## CaGa2S4 (Fddd), Mg on Ga's site, site 32h at 0.09 0.3 0.25
r2SCAN with HSE06 band edges results
remark: further charges may be stable
ZPL of the conduction-band-to-defect transition (initial charge state 0): 3.30 eV
E_rel (e⁻ capture at q = 0): 0.63 eV
mean energy of the phonons coupled to electron capture by a center of charge 0: 33 meV
lower bound on the electron–phonon coupling strength (Huang–Rhys S) for electron capture at defect charge 0: 19.2
classical barrier for nonradiative electron capture in the 0 charge state: 2.82 eV
emission peak energy for radiative electron capture in charge state 0: 2.67 eV